When an In atom (bonded to 6 O; 3.41 Å from the defect) at interstitial H (charge -1; as a hydroxyl; nearest metals Zn at 2.4 Å, In at 2.6 Å, Ga at 2.6 Å, In at 2.7 Å and In at 2.9 Å) in non-crystalline In–Ga–Zn oxide with [In]:[Ga]:[Zn] = 3:1:1 is calculated with r2SCAN (remark: not checked against measurements; a learned potential made the glass; metals trap two of the electrons, and in HSE06 such forms are almost never as stable as charge +1; includes a lasting rearrangement of the glass; without the cell's charged background, about 0.2 eV higher per unit of positive charge; with the core hole its sign may differ), the initial-state indium 1s core-electron binding energy minus its mean value in the film without defects is -0.18 eV and the initial-state In 1s core-level binding energy shift relative to the same atom in the defect-free structure is 0.42 eV.

We ran r2SCAN on a free-standing 1.83 nm thick (001) film of ZrSi$_{2}$ (Cmcm, No. 63) (thickness of 10 atomic planes) (remark: not checked against measurements) and found that its E − E$_{bulk}$ per atom at 0 K is 0.173 eV per atom and its effective surface energy γ$_{eff}$ at 0 K (excess energy per nominal area) is 1.52 J m⁻².

We ran r2SCAN on HSE06 geometries on the complex formed by Bi at a substitutional site and C at a substitutional site (Bi$_{\mathrm{Ge}}$–C$_{\mathrm{Ge}}$) in diamond-cubic Ge (Fd$\bar{3}$m, No. 227) (at the measured lattice, charge 0, spin 1/2, about C3v symmetry, nucleus: Ge with 4 Ge at 2.44 to 2.46 Å, 3.65 Å from the atom with the most spin, mean of 3 alike) and found that its local spin population from Voronoi analysis is 0.013 electrons.

When an O atom (bonded to 2 In and 3 Zn; 3.96 Å from the defect) at an O vacancy (charge 0; the missing O was bonded to 2 In and 1 Zn; nearest metals Zn at 1.6 Å, In at 1.7 Å, In at 1.8 Å, In at 3.3 Å and Zn at 3.6 Å) in amorphous InZnO_x (In/Zn = 1/2) is calculated with r2SCAN (remark: such values missed their lab check; a learned potential made the glass), the C_Q (e²qQ/h) of ¹⁷O is 2.03 MHz and the electric field gradient asymmetry parameter is 0.53.

When subsurface S_i beneath Ni/Si-terminated NiSi(010) (a, b, c labelled so that b < a < c, 1.7 S atoms per square nanometre, most stable site no deeper than 2.15 Å) is calculated with r2SCAN+rVV10 on rescaled rev-vdW-DF2 geometries (remark: the same calculation in rev-vdW-DF2 missed its lab check on pure metals; metastable, as a structure with a displaced host atom lies over 1 eV lower), the S absorption energy relative to H$_{2}$S(g) − H$_{2}$(g) (negative if exothermic) is 2.58 eV and the energy with respect to surface-adsorbed S is 4.60 eV.

We ran RPBE//r2SCAN+rVV10 on the ligand transfer F* + HI → I* + HF, which hands I to the added Al atom (originally bonded to 5 F) on α-AlF$_{3}$(01$\bar{1}$2) with a single AlF$_{3}$ ad-unit (cell area 1.92 nm²) (remark: r2SCAN+rVV10 missed its lab check on barriers; the barrier may be largely the molecule's release from another site) and found that its ΔE‡ relative to the adsorbed state is 1.12 eV, its energy of the TS referenced to the separated reactants is 1.01 eV and its reverse activation energy from the adsorbed products is 0.73 eV.

We ran rev-vdW-DF2 on SiH$_{2}$Cl$_{2}$* on TaSi$_{2}$(10$\bar{1}$2) (Si-terminated) with 9.2 Cl per nm² pre-adsorbed (A = 1.53 nm²) (remark: this method missed its lab check on clean surfaces; the surface itself rearranges; the layer rearranges into a lower form than its reference; it may split as it lands; an adsorbed state may be short-lived; may include a further rebuilding of the surface; the layer is metastable; it binds differently on the clean surface) and found that its ΔΔE_ads vs. clean surface (positive = weaker binding) is 0.57 eV.

When the aqueous conversion of [Mg(C4H3O6)(H2O)4]⁻ (octahedral, singlet, ligand bound by 1 alcohol O and 1 alcohol OH, protonated at coordinated alcohol O) to [Mg(C4H4O6)(OH)(H2O)2]⁻ (octahedral, singlet, ligand bound by 1 alcohol OH and 2 carboxyl O, protonated at alcohol O and coordinated alcohol O) (balanced by liquid water; ligand, in any protonation state: L-tartrate) is calculated with ωB97M-V/SMD//B3LYP-D4 with no outer waters (remark: not checked against measurements), the change in standard Gibbs free energy at 25 °C is -10.3 kJ/mol.

When an adlayer of atomic Cu on Al/Cu-terminated θ-CuAl2(101) (A = 1.41 nm²) is calculated with rev-vdW-DF2 (remark: not checked against measurements), the mean formation energy per adsorbate under Cu-rich conditions (μ_Cu of the bulk solid) at 0.7 nm⁻² is 0.00 eV.

We ran TASK on r2SCAN geometries on R-3c α-Ga$_{2}$O$_{3}$ with 1.56% Ta_Ga (Ta concentration 6.5×10²⁰ cm⁻³) (dopants neutral and periodically arranged, cell fixed at undoped r2SCAN, Wyckoff site symmetry 1, no SOC) (remark: the same calculation in HSE06 missed its lab check; another form is close in energy, and other methods may prefer it; dopant states pin the Fermi level, so the carrier count is an estimate) and found that its calculated Δ(E$_{C}$ − E$_{V}$) on doping for the host-like band edges is 0.036 eV.

We ran r2SCAN on interstitial H at the coincidence interface of tetragonal MoSi2(110) with β-Si3N4(0001) (solute coverage 1 atom per 0.53 nm², 3:1 coincidence cell, 29.9° rotation, Si$_{3}$N$_{4}$ strained 3.1% and 2.8%) (remark: this method missed its lab check; an idealized interface, with no sites tried inside the Si3N4; may not be fully relaxed; the fracture surfaces are metastable) and found that its Rice-Wang change in work of separation per solute atom, solute on the MoSi$_{2}$ fracture surface (negative if embrittling) is 0.33 eV and its solute-induced change in the work of separation per unit area, with the solute left on the MoSi$_{2}$ fracture surface is 0.10 J m⁻².

When the complex formed by N at the O position and N at the O position (N$_{\mathrm{O}}$–N$_{\mathrm{O}}$) in m-HfO$_{2}$ (at O sites with 3 Hf neighbors (average 2.08 Å) and 3 Hf neighbors (average 2.08 Å), spin moment 1 μB in the +1 charge state and 0 μB in the 0 charge state) is calculated with HISS (remark: it has rearranged away from the named sites; one charge is never the lowest (negative U); the host also self-traps holes; such barriers missed their lab check, and real ones can be far lower), the nonradiative hole capture barrier in the Marcus approximation, charge state 0 before capture is 0.83 eV.